Formula; System; Theory; Remark; Result
gas-phase dipolar dissociation e⁻ + CoBr(CO)3 → CoBr(CO)2⁻ + CO⁺ + e⁻; -; r2SCAN-D4//ωB97X-D3(BJ); "not checked against measurements; a ground state's spin is unsure"; thermochemical threshold energy at 0 K 12.84 eV
hydroxylated monoclinic HfO2(-111), with 2.3 terminal OH and 2.3 bridging OH per nm²; "surface Hf atom (bonded to 6 O, and to O of the adsorbate; 2.0 Å below the adsorbate-free surface's top heavy atom; one of 2 alike) beside intact adsorbed Hf(OMe)4, coverage 0.76 per nm²"; r2SCAN ΔSCF on r2SCAN+rVV10 geometries; "its lab check passed, but had no case like this; a bond of the surface opens; less sure for a transition metal in a compound"; "core-level Hf 4f7/2 binding-energy shift (relative to the substrate's own line) 0.05 eV; initial-state part of the Hf 4f7/2 shift (relative to the substrate's own line) -0.01 eV; final-state (screening) part of the Hf 4f7/2 shift (relative to the substrate's own line) 0.06 eV"